Calculated properties

- CsHS2O7 (P-1, triclinic), holes in the valence band: r2SCAN + spin-orbit coupling (remark: The holes are so heavy that they may hop rather than move in bands, which the calculation assumes) Seebeck coefficient S at T = 900 K and doping concentration 1e+18 cm⁻³ 796 uV/K, Seebeck coefficient S at T = 900 K and doping concentration 1e+19 cm⁻³ 598 uV/K, Seebeck coefficient S at T = 900 K and doping concentration 1e+20 cm⁻³ 399 uV/K, Seebeck coefficient S at T = 900 K and doping concentration 1e+21 cm⁻³ 195 uV/K
- LiGeBO4 (I-4), holes: r2SCAN + spin-orbit coupling Seebeck coefficient S at T = 900 K and doping concentration 1e+18 cm⁻³ 915 uV/K, Seebeck coefficient S at T = 900 K and doping concentration 1e+19 cm⁻³ 717 uV/K, Seebeck coefficient S at T = 900 K and doping concentration 1e+20 cm⁻³ 518 uV/K, Seebeck coefficient S at T = 900 K and doping concentration 1e+21 cm⁻³ 320 uV/K
- SrLi4N2 (I41/amd, tetragonal), conduction electrons: HSE06 + spin-orbit coupling Seebeck coefficient S at T = 900 K and doping concentration 1e+18 cm⁻³ -489 uV/K, Seebeck coefficient S at T = 900 K and doping concentration 1e+19 cm⁻³ -295 uV/K, Seebeck coefficient S at T = 900 K and doping concentration 1e+20 cm⁻³ -131 uV/K
- LiH4IO6·H2O (P-1, triclinic), conduction electrons: r2SCAN + spin-orbit coupling Seebeck coefficient S at T = 900 K and doping concentration 1e+18 cm⁻³ -612 uV/K, Seebeck coefficient S at T = 900 K and doping concentration 1e+19 cm⁻³ -414 uV/K, Seebeck coefficient S at T = 900 K and doping concentration 1e+20 cm⁻³ -223 uV/K, Seebeck coefficient S at T = 900 K and doping concentration 1e+21 cm⁻³ -67 uV/K
- KAuS2O8 (C2/c, monoclinic), conduction electrons: HSE06 + spin-orbit coupling (remark: The electrons are so heavy that they may hop rather than move in bands, which the calculation assumes) Seebeck coefficient S at T = 900 K and doping concentration 1e+18 cm⁻³ -800 uV/K, Seebeck coefficient S at T = 900 K and doping concentration 1e+19 cm⁻³ -601 uV/K, Seebeck coefficient S at T = 900 K and doping concentration 1e+20 cm⁻³ -402 uV/K, Seebeck coefficient S at T = 900 K and doping concentration 1e+21 cm⁻³ -198 uV/K
- GaGeSe (R-3m, rhombohedral), conduction electrons: HSE06 + spin-orbit coupling Seebeck coefficient S at T = 900 K and doping concentration 1e+18 cm⁻³ -396 uV/K, Seebeck coefficient S at T = 900 K and doping concentration 1e+19 cm⁻³ -223 uV/K, Seebeck coefficient S at T = 900 K and doping concentration 1e+20 cm⁻³ -154 uV/K
- monoclinic NiP2 (C2/c), holes: r2SCAN + spin-orbit coupling (remark: The undoped crystal's own electrons and holes change the coefficient by 10 μV/K or more up to 10¹⁹ per cm³ at 600 K and up to 10²⁰ at 900 K, and the second set's often at heavier doping and lower temperature too. Those values, of which some even have their sign reversed, hang on the gap, and on giving electrons and holes the same relaxation time. r2SCAN usually makes a gap too narrow) Seebeck coefficient S at T = 900 K and doping concentration 1e+18 cm⁻³ -167 uV/K, Seebeck coefficient S at T = 900 K and doping concentration 1e+19 cm⁻³ -71 uV/K, Seebeck coefficient S at T = 900 K and doping concentration 1e+20 cm⁻³ 332 uV/K, Seebeck coefficient S at T = 900 K and doping concentration 1e+21 cm⁻³ 199 uV/K
- strontianite (SrCO3), conduction electrons: r2SCAN + spin-orbit coupling Seebeck coefficient S at T = 900 K and doping concentration 1e+18 cm⁻³ -639 uV/K, Seebeck coefficient S at T = 900 K and doping concentration 1e+19 cm⁻³ -441 uV/K, Seebeck coefficient S at T = 900 K and doping concentration 1e+20 cm⁻³ -248 uV/K, Seebeck coefficient S at T = 900 K and doping concentration 1e+21 cm⁻³ -88 uV/K
- BaGeO3 (P212121, orthorhombic), conduction electrons: r2SCAN + spin-orbit coupling Seebeck coefficient S at T = 900 K and doping concentration 1e+18 cm⁻³ -529 uV/K, Seebeck coefficient S at T = 900 K and doping concentration 1e+19 cm⁻³ -333 uV/K, Seebeck coefficient S at T = 900 K and doping concentration 1e+20 cm⁻³ -153 uV/K
- Zn2SrAs2 (P-3m1, trigonal), conduction electrons: HSE06 + spin-orbit coupling Seebeck coefficient S at T = 900 K and doping concentration 1e+18 cm⁻³ -591 uV/K, Seebeck coefficient S at T = 900 K and doping concentration 1e+19 cm⁻³ -398 uV/K, Seebeck coefficient S at T = 900 K and doping concentration 1e+20 cm⁻³ -221 uV/K, Seebeck coefficient S at T = 900 K and doping concentration 1e+21 cm⁻³ -93 uV/K
- reidite (ZrSiO4) (I41/a), electrons: HSE06 + spin-orbit coupling (remark: The electrons are so heavy that they may hop rather than move in bands, which the calculation assumes) Seebeck coefficient S at T = 900 K and doping concentration 1e+18 cm⁻³ -881 uV/K, Seebeck coefficient S at T = 900 K and doping concentration 1e+19 cm⁻³ -682 uV/K, Seebeck coefficient S at T = 900 K and doping concentration 1e+20 cm⁻³ -484 uV/K, Seebeck coefficient S at T = 900 K and doping concentration 1e+21 cm⁻³ -285 uV/K
- ZrIn3Y3Se8 (R-3m, rhombohedral), conduction electrons: HSE06 + spin-orbit coupling Seebeck coefficient S at T = 900 K and doping concentration 1e+18 cm⁻³ 118 uV/K, Seebeck coefficient S at T = 900 K and doping concentration 1e+19 cm⁻³ -270 uV/K, Seebeck coefficient S at T = 900 K and doping concentration 1e+20 cm⁻³ -243 uV/K, Seebeck coefficient S at T = 900 K and doping concentration 1e+21 cm⁻³ -106 uV/K
- SnHgAg2Te2S2 (C2, monoclinic), conduction electrons: r2SCAN + spin-orbit coupling (remark: The undoped crystal's own electrons and holes change the coefficient by 10 μV/K or more up to 10¹⁸ per cm³ at 600 K and up to 10¹⁹ at 900 K, and the second set's often at heavier doping and lower temperature too. Those values hang on the gap, and on giving electrons and holes the same relaxation time. r2SCAN usually makes a gap too narrow. HSE06 gives these bands a gap of 0.58 eV) Seebeck coefficient S at T = 900 K and doping concentration 1e+18 cm⁻³ -109 uV/K, Seebeck coefficient S at T = 900 K and doping concentration 1e+19 cm⁻³ -139 uV/K, Seebeck coefficient S at T = 900 K and doping concentration 1e+20 cm⁻³ -122 uV/K
- C6H10CdCl4N2 (P21/c, monoclinic), holes in the valence band: HSE06 + spin-orbit coupling Seebeck coefficient S at T = 900 K and doping concentration 1e+18 cm⁻³ 716 uV/K, Seebeck coefficient S at T = 900 K and doping concentration 1e+19 cm⁻³ 518 uV/K, Seebeck coefficient S at T = 900 K and doping concentration 1e+20 cm⁻³ 322 uV/K, Seebeck coefficient S at T = 900 K and doping concentration 1e+21 cm⁻³ 141 uV/K
- RbSn2P3O12 (R-3, rhombohedral), holes in the valence band: HSE06 + spin-orbit coupling (remark: The holes are so heavy that they may hop rather than move in bands, which the calculation assumes) Seebeck coefficient S at T = 900 K and doping concentration 1e+18 cm⁻³ 869 uV/K, Seebeck coefficient S at T = 900 K and doping concentration 1e+19 cm⁻³ 671 uV/K, Seebeck coefficient S at T = 900 K and doping concentration 1e+20 cm⁻³ 473 uV/K, Seebeck coefficient S at T = 900 K and doping concentration 1e+21 cm⁻³ 275 uV/K
- 1T-TiSe2, conduction electrons: HSE06 + spin-orbit coupling Seebeck coefficient S at T = 900 K and doping concentration 1e+18 cm⁻³ -16 uV/K, Seebeck coefficient S at T = 900 K and doping concentration 1e+19 cm⁻³ -18 uV/K, Seebeck coefficient S at T = 900 K and doping concentration 1e+20 cm⁻³ -34 uV/K, Seebeck coefficient S at T = 900 K and doping concentration 1e+21 cm⁻³ -96 uV/K